1. gaseous Al(NEtMe2), name: (ethyldimethylamine)aluminium: ωB97X-D3(BJ) R_Al–N 2.233 Å